Computed values

r2SCAN ΔSCF predicts that a W atom (bonded to 1 O at 2.29 Å and 11 W at 2.72 to 3.32 Å; 2.9 Å from the defect's centre; 1.4 Å into the electrode from the electrode's outer plane that the polarization points towards) at a W vacancy (in the electrode's outer plane that the polarization points towards) in a stack of orthorhombic-phase Hf0.5Zr0.5O2 layer contacted on both sides by W(001), with oxygen added at 6.0 atoms nm⁻² (remark: atoms' shifts narrowly missed their lab check; one small model of the interface; the stack has a lower, rebuilt form; includes a wider rearrangement of the stack; atoms move off their sites) has a core-level W 4f binding-energy shift (relative to the same atom without the defect) of 0.37 eV. r2SCAN ΔSCF predicts that Mg on Hf's site next to W on Hf's site in monoclinic HfO2 in P21/c (charge 0, atom: W with 7 O at 1.82 to 2.22 Å, part of the defect) (remark: such values missed their lab check, which had only other elements) has a core-level W 4f binding-energy shift (relative to W on Hf's site at charge +2) of -0.56 eV, an initial-state part of the W 4f shift (relative to W on Hf's site at charge +2) of -0.60 eV and a final-state (screening) part of the W 4f shift (relative to W on Hf's site at charge +2) of 0.04 eV. HSE06 ΔSCF on r2SCAN geometries gives the point defect W_i in 4H-SiC (4H polytype, charge +4, atom: W with 6 C at 1.87 to 2.67 Å and 5 Si at 2.26 to 2.49 Å, part of the defect) (remark: such values missed their lab check, which had only other elements) a core-level W 4f binding-energy shift (relative to interstitial W at charge 0) of 4.50 eV.